r2SCAN molecular dynamics gives the recoil ejection of NH3 from the surface of AlN(0001), with NH2 on three in four of the top Al atoms and NH3 on the rest (kick along the outward normal to the group NH3 as a whole, which has 1 N-Al bond to the surface and whose N lies 0.61 Å below the highest atom, 1.00 nm² cell at 0 K, one trajectory after a recoil of 2.618 eV) (remark: may be off, as the trajectory didn't conserve energy well) a height gain of the NH3 after 154.3 fs of 3.51 Å.